compound & space group & functional & result \\
\hline
InTmPbCl6 & P-31c & r²SCAN+rVV10 & valence-band hole effective mass within the ab plane 1.7 m₀; m_h* (∥ c) 14 m₀ \\
ZrBi6O12 & R-3 & r2SCAN & per-atom electron population of the occupied O(2p) states 5.0; O 2p-band center vs. E_F (occupied states) -2.59 eV \\